{"compound": "delta-AuSn", "space_group": "P63/mmc", "system": "+2% biaxial strain in the (0001) plane, other dimensions held", "method": "PBEsol", "density of states within about 0.2 eV of the Fermi level [states/eV per atom]": 0.337, "mean Fermi velocity [10⁵ m/s]": 11.37, "energy relative to the unstrained cell [meV/atom]": 9.915, "mean in-plane stress, positive in tension [GPa]": 3.569}
{"compound": "cubic RhCoMo₄", "space_group": "F-43m, #216", "method": "LDA", "density of states within about 0.2 eV of the Fermi level [states/eV per atom]": 0.954, "spin polarisation near the Fermi level [%]": -2.28, "largest spin moment on one atom [μB]": 0.963}
{"compound": "orthorhombic Ge₂SnC₂", "space_group": "Ima2, #46", "method": "r²SCAN", "density of states within about 0.2 eV of the Fermi level [states/eV per atom]": 0.354}
{"compound": "Mo2S3", "space_group": "P21/m", "system": "+0.75% biaxial strain in the (001) plane", "method": "mBEEF", "remark": "doubtful: the average over energy may be far from the value at the Fermi level itself, and can even change the other way", "density of states within about 0.2 eV of the Fermi level [states/eV per atom]": 0.400}
{"compound": "tetragonal PtCoTi₆", "space_group": "I4/mmm, #139", "system": "under biaxial strain of -1% in the (001) plane", "method": "HSE06", "remark": "doubtful: the average over energy may be far from the value at the Fermi level itself, and can even change the other way", "density of states within about 0.2 eV of the Fermi level [states/eV per atom]": 0.833}
{"compound": "hexagonal Al₆CuIr", "space_group": "P-6m2, #187", "method": "PBEsol", "density of states within about 0.2 eV of the Fermi level [states/eV per atom]": 0.332}
{"compound": "hexagonal ReMoTe₄", "space_group": "P-6m2, #187", "system": "under 4 GPa pressure", "method": "LDA", "density of states within about 0.2 eV of the Fermi level [states/eV per atom]": 0.578}
{"compound": "tetragonal Co₂TiHfGe₄", "space_group": "P4mm, #99", "method": "PBEsol", "density of states within about 0.2 eV of the Fermi level [states/eV per atom]": 0.556, "shear modulus (Hill average) [GPa]": 84.29, "Young's modulus (Hill average) [GPa]": 211.4, "elastic constant C11 [GPa]": 235.7, "elastic constant C12 [GPa]": 107.4, "elastic constant C13 [GPa]": 99.57}
{"compound": "orthorhombic TiGe", "space_group": "Cmmm, #65", "system": "using the TiSi cell parameters", "method": "MS2", "density of states within about 0.2 eV of the Fermi level [states/eV per atom]": 0.482}
{"compound": "Y3TiO", "space_group": "Pm-3m", "method": "MS-PBEl", "density of states within about 0.2 eV of the Fermi level [states/eV per atom]": 0.895, "spin polarisation near the Fermi level [%]": -17.99, "largest spin moment on one atom [μB]": 1.386}
{"compound": "theta-tantalum nitride", "space_group": "P-6m2, #187", "method": "revTPSS", "density of states within about 0.2 eV of the Fermi level [states/eV per atom]": 0.033}
{"compound": "rhombohedral CrVTa₃N₅", "space_group": "R3m, #160", "method": "HISS", "density of states within about 0.2 eV of the Fermi level [states/eV per atom]": 0.175, "spin polarisation near the Fermi level [%]": -41.46, "largest spin moment on one atom [μB]": 2.544}